With LDA, we obtain for Te substituting for I in RbAgI2 in I-4m2 (1 in 18) a total spin magnetic moment of the cell of 1 μ_B and a maximum local spin moment of 0.643 μ_B.

With HSE06, we obtain for a (001) film of Sr2NF (about 13 Å thick, with Cl for the outermost F) a calculated smallest direct gap of 2.199 eV.

Calculations on BaRhPtIn2 (100) in No. 129 (4.6 Å thin film) with r²SCAN yield a vacuum work function of 3.28 eV.

With PET-OMAD-S (machine-learned potential), we obtain for a neutral Ba self-interstitial in Ba2SrCa in No. 99 (32-atom supercell, elemental reference states) an E_f of 1.33 eV.

With TPSS, we obtain for P at the As position in Ag2InAsTe4 in No. 82 (on 1 of 4 sublattice sites) a calculated largest spacing between adjacent energy levels near the Fermi level of 0.502 eV and a calculated energy gap between occupied and unoccupied states of 0.502 eV.

Calculations on the (11-20) surface of HgAlSCl in P3m1 (5.4 Å film) with HSE06 yield a calculated smallest direct gap of 3.632 eV.

Calculations on a two-dimensional crystal of Mo2Se3Te in No. 12 (1 ML) with vdW-DF-cx (remark: doubtful) yield an ionization energy of 5.54 eV.

With PBEsol+SOC, we obtain for Fe at the Mn position in full-Heusler MnRu2Sb (on 1 of 8 sublattice sites) a DOS near E_F (about ±0.4 eV) of 0.605 states/eV per atom, a total spin magnetic moment of the cell of 33.05 μ_B, a maximum local spin moment of 3.517 μ_B and a magnitude of the largest atomic orbital magnetic moment of 0.072 μ_B.

With PET-OMat-S (machine-learned potential), we obtain for the (100) surface of Tb2Co2Al in Immm (4.0 Å film) an E_surf of 1.13 J/m2.

With HSE06, we obtain for Ag3Cu7 in No. 47 (remark: doubtful: it includes the strain energy of another functional's geometry) a formation enthalpy of 0.05 eV per atom.

Calculations on In substituting for Ge in Ag2GeSiTe4 in Fmm2 (1 in 4) with MACE-MPA-0 (machine-learned potential) yield a ΔE_sub of -0.78 eV.

Calculations on a neutral Sb vacancy (site 4 of 5) in In8As3Sb5 in No. 160 (48-atom supercell, elemental reference states) with r2SCAN+D3(BJ)-ATM (remark: doubtful: it includes the strain energy of another functional's geometry) yield an E_f of 2.53 eV.

With GGA-PBEsol, we obtain for a neutral N vacancy (site 3 of 4) in Zr5Ti3N4 in No. 25 (36-atom simulation cell) a DOS near E_F (about ±0.4 eV) of 0.633 states/eV per atom.

Calculations on LiAgScAlSe4 in No. 82 with vdW-DF-cx yield a V/N of 25.3 Å3/atom.

With PET-OMAD-S (machine-learned potential), we obtain for La2CuAuIn6 in No. 38 a highest zone-center phonon frequency of the computed cell of 218.4 cm⁻¹ and an energy relative to the composition-weighted average of LaCuIn3 and LaAuIn3 in their I4mm forms of 1.473 meV per atom.

With r²SCAN, we obtain for VWTi2C4 in No. 12 a unit-cell parameter a of 5.242 Å, a cell length b of 3.029 Å, a c-axis length of 10.11 Å, a ρ of 7.951 g/cm^3, an average nearest-neighbor distance of 2.137 Å and a V–neighbour distance averaged over the 6 closest atoms of 2.108 Å.